First-principles data

Cs$_4$CuRbSb$_2$ (space group R$\bar{3}$m); mBEEF; mean electron effective mass 0.25 electron masses
ordered InP$_{0.5}$As$_{0.25}$Sb$_{0.25}$ (space group P3m1); HSE (remark: doubtful: the gap is so narrow that the bands may be inverted); mean electron effective mass 0.04 electron masses
Ca4GeTe2S3 (space group C2); GGA-PBEsol (remark: doubtful); mean electron effective mass 0.46 electron masses
As2S2Se (space group P21/c), sheet, 2 layers; r2SCAN+D3(BJ); mean electron effective mass 1.06 electron masses
AlAs$_5$B$_2$Ga$_2$ (space group R3m); HSE; mean electron effective mass 0.23 electron masses
CrFrSe$_2$ (space group R3m); HSE; mean electron effective mass 0.39 electron masses
Ag$_2$CdGeSe$_3$Te (space group Cm); HSE; mean electron effective mass 0.09 electron masses
Zn4STe2Se (space group Pm); GGA-PBEsol; mean electron effective mass 0.11 electron masses
zinc-blende magnesium selenide (space group F$\bar{4}$3m); GGA-PBEsol; mean electron effective mass 0.18 electron masses
ordered Mg$_{0.5}$Zn$_{0.5}$SiO$_3$ (space group C2/c); HSE12; mean electron effective mass 0.46 electron masses
ordered Cd$_{0.8}$Zn$_{0.2}$S$_{0.2}$Te$_{0.5}$Se$_{0.3}$ (space group C2); r²SCAN; mean electron effective mass 0.10 electron masses
NbIrPb (space group F-43m); MS2; mean electron effective mass 0.25 electron masses
ordered In$_{0.5}$Ga$_{0.5}$Se (space group P3m1); DFT-LDA (remark: doubtful: the gap is so narrow that the bands may be inverted); mean electron effective mass 0.07 electron masses
SrTiF6 (space group Fm-3m); r²SCAN (remark: doubtful); mean electron effective mass 5.64 electron masses
AlGaTeSe4 (space group I-4); GGA-PBEsol; mean electron effective mass 0.22 electron masses
RbIBr2 (space group C2/m); GGA-PBEsol; mean electron effective mass 0.73 electron masses
ordered WSe$_{0.5}$S$_{0.25}$Te$_{1.25}$ (space group Cm); r2SCAN+rVV10; mean electron effective mass 0.47 electron masses
Sc2TaNbO8 (space group Immm); GGA-PBEsol; mean electron effective mass 0.89 electron masses
Cs2LiAgBr2Cl2 (space group Pmm2); GGA-PBEsol; mean electron effective mass 0.35 electron masses
hafnium trisulfide (space group P2$_1$/m); GLLB-SC; mean electron effective mass 0.67 electron masses
HfMo2O8 (space group P-3m1), sheet, 2 layers; r2SCAN+rVV10; mean electron effective mass 0.69 electron masses
AgSSe$_2$SrY (space group Cmcm); GGA-PBEsol; mean electron effective mass 0.64 electron masses
ordered GaTe$_{0.5}$Se$_{0.5}$ (space group C2/m), sheet, 1-layer; HSE12; mean electron effective mass 0.20 electron masses
In2HfCl2Br4 (space group C2/m); r²SCAN; mean electron effective mass 1.43 electron masses
SrThBr6 (space group Pmma), sheet, 2 layers; HISS; mean electron effective mass 1.03 electron masses
CsKNa2Se2 (space group P4mm); GGA-PBEsol; mean electron effective mass 0.24 electron masses
CdBr2 (space group P63mc); r2SCAN+D3(BJ); mean electron effective mass 0.29 electron masses
AgAu$_3$O$_6$ (space group P1); GGA-PBEsol; mean electron effective mass 1.27 electron masses
I$_2$La$_2$Pb (space group P$\bar{3}$m1), sheet, 1-layer; HSE06+D3(BJ); mean electron effective mass 0.25 electron masses
H3CdSI3 (space group P1), sheet, 1 layer; HISS; mean electron effective mass 0.41 electron masses
S$_4$Se$_2$Sn$_2$Zr (space group C2/m), sheet, 1-layer; r2SCAN+rVV10; mean electron effective mass 0.64 electron masses
CsRbS$_4$Sn$_2$Sr (space group Cm); GGA-PBEsol; mean electron effective mass 0.40 electron masses